DFT results

formula & space group & theory & result \\
\hline
orthorhombic Ga2Ru3Sc & #65 & r2SCAN meta-GGA & interband ε2 (0.5 eV) 54; interband ε2 (0.75 eV) 34; interband ε2 (1 eV) 28; interband ε2 (1.25 eV) 21; interband ε2 (1.5 eV) 17; interband ε2 (2 eV) 13 \\
orthorhombic FeHfSi2 & #62 & r2SCAN meta-GGA & interband ε2 (0.5 eV) 21; interband ε2 (0.75 eV) 16; interband ε2 (1 eV) 18; interband ε2 (1.25 eV) 16; interband ε2 (1.5 eV) 21; interband ε2 (2 eV) 31 \\
monoclinic Bi4HfScCa2 & #10 & r²SCAN+rVV10 & interband ε2 (0.5 eV) 12; interband ε2 (0.75 eV) 14; interband ε2 (1 eV) 18; interband ε2 (1.25 eV) 19; interband ε2 (1.5 eV) 16; interband ε2 (2 eV) 9.5 \\
SrAuZn & C2/m & r2SCAN meta-GGA & interband ε2 (0.5 eV) 74; interband ε2 (0.75 eV) 43; interband ε2 (1 eV) 22; interband ε2 (1.25 eV) 13; interband ε2 (1.5 eV) 14; interband ε2 (2 eV) 15 \\
tetragonal ZnTiSc2 & #123 & r2SCAN meta-GGA & interband ε2 (0.5 eV) 52; interband ε2 (0.75 eV) 40; interband ε2 (1 eV) 42; interband ε2 (1.25 eV) 33; interband ε2 (1.5 eV) 20; interband ε2 (2 eV) 15 \\
cubic AuV6As & #200 & r2SCAN meta-GGA & interband ε2 (0.5 eV) 67; interband ε2 (0.75 eV) 58; interband ε2 (1 eV) 42; interband ε2 (1.25 eV) 42; interband ε2 (1.5 eV) 43; interband ε2 (2 eV) 32 \\
monoclinic Cu2Pd4B & #12 & r2SCAN meta-GGA & interband ε2 (0.5 eV) 74; interband ε2 (0.75 eV) 32; interband ε2 (1 eV) 23; interband ε2 (1.25 eV) 22; interband ε2 (1.5 eV) 20; interband ε2 (2 eV) 14 \\
rhombohedral Ga4IrRh2Ba & #166 & r2SCAN meta-GGA & interband ε2 (0.5 eV) 22; interband ε2 (0.75 eV) 39; interband ε2 (1 eV) 34; interband ε2 (1.25 eV) 19; interband ε2 (1.5 eV) 14; interband ε2 (2 eV) 15 \\
tetragonal InNi2Sc3 & #123 & r2SCAN meta-GGA & interband ε2 (0.5 eV) 29; interband ε2 (0.75 eV) 19; interband ε2 (1 eV) 14; interband ε2 (1.25 eV) 10; interband ε2 (1.5 eV) 12; interband ε2 (2 eV) 11 \\
tetragonal AgPd2Sc2 & #127 & r2SCAN meta-GGA & interband ε2 (3 eV) 11; interband ε2 (5 eV) 8.2 \\
trigonal TaTi2Se6 & #162 & r²SCAN+rVV10 & interband ε2 (3 eV) 5.6; interband ε2 (5 eV) 9.2 \\
orthorhombic Ga6Pd5 & #71 & r2SCAN meta-GGA & interband ε2 (3 eV) 10; interband ε2 (5 eV) 7.4 \\
tetragonal Al5CoV & #123 & r2SCAN meta-GGA & interband ε2 (3 eV) 18; interband ε2 (5 eV) 14 \\
monoclinic Zn4Pd2Ca3 & #12 & r2SCAN meta-GGA & interband ε2 (0.5 eV) 84; interband ε2 (0.75 eV) 40; interband ε2 (1 eV) 25; interband ε2 (1.25 eV) 22; interband ε2 (1.5 eV) 19; interband ε2 (2 eV) 11 \\
TmRuGe & Pnma & r2SCAN meta-GGA & interband ε2 (0.5 eV) 45; interband ε2 (0.75 eV) 27; interband ε2 (1 eV) 22; interband ε2 (1.25 eV) 26; interband ε2 (1.5 eV) 21; interband ε2 (2 eV) 16 \\
cubic Ti4C3N & #221 & r2SCAN meta-GGA & interband ε2 (0.5 eV) 40; interband ε2 (0.75 eV) 17; interband ε2 (1 eV) 10; interband ε2 (1.25 eV) 9.0; interband ε2 (1.5 eV) 11; interband ε2 (2 eV) 11 \\
tetragonal Ir8Rh & #139 & r2SCAN meta-GGA & interband ε2 (3 eV) 17; interband ε2 (5 eV) 5.4 \\
hexagonal Zn3Mg3La2Ge3 & #189 & r2SCAN meta-GGA & interband ε2 (0.5 eV) 5.7; interband ε2 (0.75 eV) 7.5; interband ε2 (1 eV) 15; interband ε2 (1.25 eV) 20; interband ε2 (1.5 eV) 25; interband ε2 (2 eV) 34 \\
LaZnIn2 & Cmcm & r2SCAN meta-GGA & interband ε2 (0.5 eV) 56; interband ε2 (0.75 eV) 43; interband ε2 (1 eV) 39; interband ε2 (1.25 eV) 38; interband ε2 (1.5 eV) 34; interband ε2 (2 eV) 28 \\
TmMnGe & Pnma & r2SCAN meta-GGA & interband ε2 (0.5 eV) 34; interband ε2 (0.75 eV) 28; interband ε2 (1 eV) 23; interband ε2 (1.25 eV) 22; interband ε2 (1.5 eV) 19; interband ε2 (2 eV) 17 \\
orthorhombic CuRhNiZr & #47 & r2SCAN meta-GGA & interband ε2 (3 eV) 25; interband ε2 (5 eV) 8.5 \\
cubic ZrAg3F8 & #221 & r2SCAN meta-GGA & interband ε2 (3 eV) 1.1; interband ε2 (5 eV) 0.69 \\
orthorhombic CuHf2B2 & #65 & r2SCAN meta-GGA & interband ε2 (0.5 eV) 36; interband ε2 (0.75 eV) 23; interband ε2 (1 eV) 20; interband ε2 (1.25 eV) 17; interband ε2 (1.5 eV) 15; interband ε2 (2 eV) 11 \\
Ti4Mn & I4/m & r2SCAN meta-GGA & interband ε2 (0.5 eV) 68; interband ε2 (0.75 eV) 45; interband ε2 (1 eV) 37; interband ε2 (1.25 eV) 23; interband ε2 (1.5 eV) 26; interband ε2 (2 eV) 26 \\
tetragonal Pt4Rh5 & #139 & r2SCAN meta-GGA & interband ε2 (0.5 eV) 161; interband ε2 (0.75 eV) 86; interband ε2 (1 eV) 61; interband ε2 (1.25 eV) 49; interband ε2 (1.5 eV) 39; interband ε2 (2 eV) 28 \\
trigonal Eu2O2S & #164 & r2SCAN meta-GGA & interband ε2 (0.5 eV) 13; interband ε2 (0.75 eV) 7.1; interband ε2 (1 eV) 5.3; interband ε2 (1.25 eV) 2.7; interband ε2 (1.5 eV) 1.4; interband ε2 (2 eV) 1.9 \\
orthorhombic FeMn3 & #71 & r2SCAN meta-GGA & interband ε2 (0.5 eV) 51; interband ε2 (0.75 eV) 44; interband ε2 (1 eV) 41; interband ε2 (1.25 eV) 39; interband ε2 (1.5 eV) 41; interband ε2 (2 eV) 34 \\
orthorhombic AuPd6Mg5 & #71 & r2SCAN meta-GGA & interband ε2 (0.5 eV) 81; interband ε2 (0.75 eV) 39; interband ε2 (1 eV) 25; interband ε2 (1.25 eV) 17; interband ε2 (1.5 eV) 15; interband ε2 (2 eV) 12 \\
TiMoN2 & P4/mmm & r2SCAN meta-GGA & interband ε2 (3 eV) 4.0; interband ε2 (5 eV) 6.6 \\
orthorhombic In2AuPt2 & #71 & r2SCAN meta-GGA & interband ε2 (0.5 eV) 47; interband ε2 (0.75 eV) 61; interband ε2 (1 eV) 36; interband ε2 (1.25 eV) 15; interband ε2 (1.5 eV) 9.6; interband ε2 (2 eV) 10 \\
rhombohedral AgPd2Y4 & #166 & r2SCAN meta-GGA & interband ε2 (3 eV) 4.5; interband ε2 (5 eV) 5.1 \\
YCu2Al2 & I4/mmm & r2SCAN meta-GGA & interband ε2 (0.5 eV) 34; interband ε2 (0.75 eV) 32; interband ε2 (1 eV) 30; interband ε2 (1.25 eV) 25; interband ε2 (1.5 eV) 14; interband ε2 (2 eV) 10 \\